First-principles data

Crystal & Symmetry & Case & Functional & Result \\
\hline
Y$_6$Bi$_3$TeSe$_2$(010) & C2/m, no. 12 & 12.8 Å film & PBEsol & near-Fermi-level density of states (DOS, window half-width ≈ 0.2 eV) 0.577 states/eV per atom \\
Ti$_2$FeIn & - & (110) thin film, about 8 Å thick (on the ordered crystal's own axes), with Al for the outermost In & r2SCAN & near-Fermi-level density of states (DOS, window half-width ≈ 0.2 eV) 0.912 states/eV per atom \\
SrIrCuZn(11-20) & R3m, no. 160 & 10.7 Å film & r2SCAN & near-Fermi-level density of states (DOS, window half-width ≈ 0.2 eV) 0.420 states/eV per atom \\
Sn2Si5C & Cm & (010) surface, 9.6 Å film & r2SCAN & near-Fermi-level density of states (DOS, window half-width ≈ 0.2 eV) 0.211 states/eV per atom \\
Zr$_3$Mn$_3$Ge$_2$Si(10-10) & P-62m, no. 189 & 17.0 Å film & HSE06 & near-Fermi-level density of states (DOS, window half-width ≈ 0.2 eV) 0.262 states/eV per atom; spin polarisation in the vicinity of the Fermi level -8.06 %; max. atomic spin moment m$_s$ 3.806 μ_B \\
HfTa$_5$Mo$_4$(101) & P4/mmm, no. 123 & 12.6 Å film & MS-B86bl & near-Fermi-level density of states (DOS, window half-width ≈ 0.2 eV) 0.968 states/eV per atom \\
Na$_2$Cu$_2$CrTe$_4$(010) & C2/m, no. 12 & 7.9 Å film & r2SCAN & near-Fermi-level density of states (DOS, window half-width ≈ 0.2 eV) 0.204 states/eV per atom; spin polarisation in the vicinity of the Fermi level 92.62 %; max. atomic spin moment m$_s$ 3.600 μ_B \\
CaNi$_2$Cu$_4$(101) & I4/mmm, no. 139 & 11.3 Å film & HSE12 & near-Fermi-level density of states (DOS, window half-width ≈ 0.2 eV) 0.231 states/eV per atom \\
V & - & (111) film, about 8 Å thick & r2SCAN & near-Fermi-level density of states (DOS, window half-width ≈ 0.2 eV) 1.587 states/eV per atom \\
ScAuCuGa & F-43m & (110) surface, 11.2 Å film & PBEsol & near-Fermi-level density of states (DOS, window half-width ≈ 0.2 eV) 0.476 states/eV per atom \\
FeCo3 & I4/mmm & (100) surface, 7.0 Å film & LDA & near-Fermi-level density of states (DOS, window half-width ≈ 0.2 eV) 1.348 states/eV per atom; spin polarisation in the vicinity of the Fermi level -59.40 %; max. atomic spin moment m$_s$ 2.707 μ_B \\
Mo$_2$Ru$_5$(11-20) & R-3m, no. 166 & 6.7 Å film & vdW-DF3-opt1 & near-Fermi-level density of states (DOS, window half-width ≈ 0.2 eV) 1.227 states/eV per atom \\
ScHfN$_2$(11-20) & R-3m, no. 166 & 4.8 Å film & r2SCAN+SOC & near-Fermi-level density of states (DOS, window half-width ≈ 0.2 eV) 0.532 states/eV per atom \\
V5WRu4 & P4/mmm & (101) surface, 11.7 Å film & r2SCAN+SOC & near-Fermi-level density of states (DOS, window half-width ≈ 0.2 eV) 0.946 states/eV per atom \\
ScCrAs$_2$(11-20) & R-3m, no. 166 & 7.5 Å film & LDA & near-Fermi-level density of states (DOS, window half-width ≈ 0.2 eV) 0.608 states/eV per atom; spin polarisation in the vicinity of the Fermi level 41.94 %; max. atomic spin moment m$_s$ 3.106 μ_B \\
ordered PtSe$_{1.5}$Te$_{0.5}$ & Pm, no. 6 & freestanding sheet, 3 layers & r2SCAN+D3(BJ)+SOC & near-Fermi-level density of states (DOS, window half-width ≈ 0.2 eV) 0.185 states/eV per atom \\